Calculated properties

Within rev-vdW-DF2, adsorbed Co(CO)2(NO) on Co/Si-terminated CoSi(100) (remark: this method missed its lab check; some starts fell apart, so it may be short-lived) is found to have a formation energy (against Co(s), CH4(g), H2O(g), NH3(g) and H2(g)) of 3.97 eV. The band of the bend of OH bonded to Hf and Si (the lower in wavenumber of 2 such; one mode per cell) at the reacting site before the step Hf-O-H* + ZrCl4 → Hf-O-ZrCl3* + HCl (earlier: HfCl4 binds at O-H and loses Cl as HCl, then H2O replaces the grafted group's Cl with OH, releasing HCl (three times)) on α-cristobalite SiO2(101) with 4.9 single silanols per nm² (1.6 nm² cell) was studied in rev-vdW-DF2 (remark: not checked against measurements; less sure, as it couples to atoms that were held), where its infrared intensity (per cell, field normal to the surface) equals 22 km/mol. Within rev-vdW-DF2, the reaction tmm* → CH2C(CH)CH2* + H* on Al-terminated RuAl(100) (tmm: trimethylenemethane) (remark: this method missed its lab check) is found to have an activation barrier from the adsorbed reactant of 1.56 eV. Within rev-vdW-DF2 on r²SCAN+rVV10 geometries, the reaction B-O + HF → B-F + H-O of one molecule with one B-O bond in borosilicate glass with an atomic ratio B:Si = 4:15 (modeled as Si30B8O72) (at one 1.36 Å bond picked as typical, with the attacked B bonded to 3 O, and the leaving O to 1 B and 1 Si at an angle of 143° to the bond) (remark: the same calculation in r2SCAN+rVV10 missed its lab check on reaction energies; the glass is a bond-switching model) is found to have a reaction energy (from the free gas and the empty glass, negative if favourable) of -0.22 eV. Within r²SCAN on r²SCAN+rVV10 geometries, a surface Si atom (bonded to 3 Si, and to C of the adsorbate; 0.2 Å below the adsorbate-free surface's top heavy atom) beside reacted GaEt3 (split into C4H10Ga (on Si) and C2H5 (on Si)) on Si(100)-p(2×2) (clean, buckled dimers) (coverage 0.85 per nm²) (remark: other products may be lower) is found to have a Bader charge of Si (ground state) of 0.83 e and a Bader charge of Si (with the core hole, counting its charge) of -0.63 e. Within r²SCAN+rVV10 on rescaled r²SCAN geometries, Ar trapped at a vacancy of Al in Al3Sc (Pm-3m) (Ar next to 4 Sc and 8 Al) (remark: not checked against measurements; the small cell strains the interstitial, raising its energy) is found to have a binding energy of interstitial Ar to the vacancy (positive if they attract, without zero-point energy) of 3.80 eV and a binding energy of interstitial Ar to the vacancy (positive if they attract, with zero-point energy from r2SCAN) of 3.80 eV. Within ωB97M-V/SMD//B3LYP-D4, the first transition state in the aqueous cleavage of the Si-N bond of Si(OH)3-N(CH3)2 (a cluster model of SiCN) by HF2⁻ (3 further explicit waters, etchant at 1 mol/L, associative path; at this point: Si-F forms) is found to have a Si-N Wiberg bond order (bond to the leaving group) of 0.48, an intrinsic atomic orbital charge on the central Si of 1.88 e, an intrinsic atomic orbital charge on the leaving N of -0.49 e and a Si-F Wiberg bond order (forming bond) of 0.16. B on C's site at the intrinsic stacking fault on (111) in CSi (F-43m) (charge -1, relative to its site in the bulk on the polar fault's lower-energy side) was studied in PBEsol on rescaled r²SCAN geometries (VASP) (remark: not checked against measurements; uncertain by about 0.01 eV from the potential step across the fault), where its site energy (0.3 Å from the fault's middle towards the anion face, in hexagonal stacking) equals 0.057 eV, its site energy (2.2 Å from the fault's middle towards the cation face, in hexagonal stacking) equals 0.209 eV and its site energy (2.8 Å from the fault's middle towards the anion face, in cubic stacking) equals -0.036 eV. an individual Rh adatom on the (110) face of rhodium was studied in transition-state theory on PBEsol (remark: the same calculation in r2SCAN+rVV10 missed its lab check on barriers; functionals disagree on its spin), where its rate per path of hopping in the easiest direction (25 °C) equals 230 s⁻¹, its rate per path of hopping in the easiest direction (100 °C) equals 22000 s⁻¹, its rate per path of hopping in the easiest direction (250 °C) equals 3.8e+06 s⁻¹ and its rate per path of hopping in the easiest direction (400 °C) equals 6.5e+07 s⁻¹. Within B2GP-PLYP-D3(BJ)//ωB97X-D3(BJ), dissociative electron attachment to gas-phase RuFCl2 yielding RuCl2⁻ + F (remark: not checked against measurements; an electronic state is unsure) is found to have a thermochemical threshold energy at 0 K of 0.56 eV. Within PBEsol (partly with r²SCAN force constants) + T-matrix and Boltzmann transport, the N_{O} defect in β-Ga2O3 (threefold (two tetrahedral Ga neighbors) O site, charge +1, N relaxed off the site, no free-carrier scattering, 1e20 defects/cm³) (remark: the same calculation in r2SCAN missed its lab check on dopants that give free carriers; the defect's scattering is probably a little low) is found to have a mean phonon-defect scattering rate from the force-constant change alone (1.5 THz) of 1.0 ns⁻¹, a mean phonon-defect scattering rate from the force-constant change alone (2 THz) of 5.4 ns⁻¹, a mean phonon-defect scattering rate from the force-constant change alone (3 THz) of 23 ns⁻¹, a mean phonon-defect scattering rate from the force-constant change alone (4 THz) of 68 ns⁻¹ and a mean phonon-defect scattering rate from the force-constant change alone (6 THz) of 87 ns⁻¹. H_{i}–Mg_{Si} in beta-N4Si3 (P6_3/m) (charge 0, spin 1/2, about Cs symmetry, nucleus: Si with 4 N at 1.72 to 1.74 Å, 1.74 Å from the atom with the most spin) was studied in PBEsol on HSE06 geometries (remark: the isotropic part lacks core polarization), where its isotropic ²⁹Si hyperfine coupling a equals 18.9 MHz and its axial ²⁹Si hyperfine coupling b (A∥ = a + 2b) equals -0.20 MHz. gaseous GaMe(O2CH)⁻ (singlet, anion of: (formato)(methyl)gallium) was studied in ωB97X-D3(BJ), where its Ga-C distance (center to ligand) equals 2.076 Å, its Ga-O distance (center to ligand) equals 2.363 Å, its C-Ga-O angle equals 90 degrees and its O-Ga-O angle equals 56 degrees. Within PBEsol on HSE06 geometries, the model's 80 Si atoms bonded to four Si in the Si in a stack of HfO2/SiO2/Si(001) (remark: atoms' shifts narrowly missed their lab check; one small model of the interface; the frozen core made Si's shifts 12% too large in test molecules) is found to have a mean initial-state Si 2p binding-energy shift (relative to the mean line inside the Si) of -0.05 eV, a lowest initial-state Si 2p binding-energy shift (relative to the mean line inside the Si) of -0.56 eV and a highest initial-state Si 2p binding-energy shift (relative to the mean line inside the Si) of 0.17 eV. An O atom (bonded to 4 In; 3.23 Å from the defect) at an O vacancy (charge 0; the missing O was bonded to 2 In and 1 Ga; nearest metals Ga at 1.6 Å, In at 2.0 Å, In at 2.6 Å, In at 2.9 Å and In at 3.7 Å) in amorphous In-Ga oxide (In:Ga = 3:1) was studied in LAK on r²SCAN geometries (remark: such values missed their lab check; a learned potential made the glass), where its quadrupole coupling C_Q of ¹⁷O equals 3.27 MHz. An In atom (bonded to 5 O; 3.56 Å from the defect) at an O vacancy holding one H (charge +1; as H on metal; the missing O was bonded to 1 In, 1 Ga and 1 Zn; nearest metals In at 2.0 Å, Zn at 2.0 Å, Ga at 3.4 Å, In at 3.6 Å and Zn at 4.1 Å) in amorphous InGaZnO4 with a low mass density of 4.75 g cm⁻³ was studied in HSE06 on r²SCAN geometries (remark: such values missed their lab check, which had only other elements; a learned potential made the glass; the sign means little, as η is near 1), where its quadrupole coupling C_Q of ¹¹⁵In equals 113 MHz. Within ωB97M-V//ωB97X-D3(BJ), the unimolecular decomposition W(O)H2⁻ → H + W(O)H⁻ in vacuum (remark: not checked against measurements; a ground state's spin is unsure) is found to have a dissociation energy at 0 K of 3.19 eV. wurtzite AlN with Sc on 8.33% of the cation sites ((0001) film at +3% biaxial strain, one quasi-random Al44Sc4N48 cell) was studied in PBEsol (remark: the same calculation in r2SCAN+rVV10 missed its lab check), where its electromechanical coupling kt² equals 23.6 %. SiMe4 adsorbed on fluorinated monoclinic HfO2(001), with 7.6 bridging F per nm² (coverage 0.95 per nm², intact) was studied in r²SCAN+rVV10 (remark: not checked against measurements; one of several forms of this termination; the surface is metastable, as it has a lower form), where its adsorption energy (negative if bound) equals -0.62 eV. Within ωB97M-V/C-PCM//B3LYP-D4, B–O bond scission by HF(aq) in the B(OH)F-OSi(OH)3 cluster model of borosilicate glass (3 further explicit waters, etchant at 1 mol/L, associative path) (remark: this method missed its lab check; the change with temperature is unreliable) is found to have a log10 of the Eyring rate per bond in s⁻¹ (80 °C, 1 mol/L of etchant) of 4.2. A surface Al atom (bonded to 4 O, and to O of the adsorbate; 1.8 Å below the adsorbate-free surface's top heavy atom) beside reacted CF3COOH (split into C2F3O2 (on Al) and H (on O)) on OH-terminated amorphous Al2O3 (7.2 OH nm⁻²) (coverage 0.90 per nm²) was studied in PBEsol ΔSCF on r²SCAN+rVV10 geometries (remark: its lab check passed, but had no case like this; one small patch, and a learned potential made the glass; the surface is metastable, as it has a lower form; other products may be lower), where its core-level Al 2p3/2 binding-energy shift (relative to the substrate's own line) equals 0.48 eV. Within LAK on r²SCAN geometries, an O atom (neighbours Ga at 1.80 Å (which has 3 O), Ga at 1.84 Å (4 O), In at 2.17 Å (6 O); 3.1 Å from the defect) at an O vacancy (charge +1; the missing O was bonded to 1 In and 3 Ga; nearest metals Ga at 1.8 Å, Ga at 1.8 Å, Ga at 2.3 Å, In at 2.8 Å and Ga at 3.1 Å) in non-crystalline In-Ga oxide of metal composition In:Ga = 1:2 (remark: not checked against measurements; a learned potential made the glass; this form is never the stable one in HSE06) is found to have an isotropic ¹⁷O hyperfine coupling of -43.2 MHz, a principal ¹⁷O hyperfine value (smallest in size) of -35.6 MHz, a principal ¹⁷O hyperfine value (middle in size) of -35.7 MHz and a principal ¹⁷O hyperfine value (largest in size) of -58.3 MHz. monoclinic (P21/c) Hf0.5Zr0.5O2 with Ca on 3.12% of the cation sites and compensating vacancies on 1.56% of the O sites (clamped to the polar phase's (001) plane at +2% biaxial strain, in its own lowest orientation, one quasi-random Zr16Hf15CaO63 cell) was studied in HSE06 on r²SCAN+rVV10 geometries (remark: not checked against measurements), where its theoretical band gap (counting any defect levels) equals 5.32 eV. Within r2SCAN, a Ga atom (neighbours O at 1.82, 1.82 and 1.87 Å; nearest metal In at 3.20 Å; 1.78 Å from the defect) with the most spin in its sphere at an O vacancy (charge +1; the missing O was bonded to 1 In and 2 Ga; nearest metals Ga at 1.8 Å, Ga at 2.1 Å, In at 2.6 Å, Ga at 3.3 Å and Zn at 3.6 Å) in amorphous In-Ga-Zn oxide (In:Ga:Zn = 3:2:1) (remark: a learned potential made the glass; it may ionize in a larger cell; this form is never the stable one in HSE06) is found to have a net s spin on the atom (in its PAW sphere) of 0.084 electrons, a net p spin on the atom (in its PAW sphere) of 0.092 electrons and a net d spin on the atom (in its PAW sphere) of 0.005 electrons.